Calculated properties

| formula | space group | case | method | remark | result |
|---|---|---|---|---|---|
| GaIrZr4 | I422, #97 | neutral Ga vacancy defect (Vac_{Ga}), cell size N_atoms = 24 | MS-PBEl | - | electronic density of states near the Fermi level (within about 0.4 eV) 1.125 states/eV per atom |
| AlIn2P3 | Cmc21, #36 | (010) surface, 10.5 Å slab | hybrid DFT (HSE06) | - | calculated bandgap energy 1.91 eV |
| Al5Sc4Mg | P4/mmm, #123 | (101) surface, 6.2 Å slab | HSEsol | doubtful: it includes the strain energy of another functional's geometry | surface energy σ 1.49 J/m2 |
| Ba2InTe4 | P21/m | (001) surface, 9.3 Å film | HISS | doubtful: it includes the strain energy of another functional's geometry | surface energy σ 0.25 J/m2 |